[r²SCAN] beryllium aluminium oxide (BeAl2O4) (Fd-3m, no. 227), interstitial H: binding energy (BE) of one additional H atom = -3.71 eV, relaxation volume of one H interstitial = 3.7 Å^3, change in total magnetic moment of the cell on adding one H atom = 1 μB
[r²SCAN] TaIrSi (Pnma), interstitial H: binding energy (BE) of one additional H atom = -0.64 eV, relaxation volume of one H interstitial = 1.8 Å^3, change in total magnetic moment of the cell on adding one H atom = 0.00 μB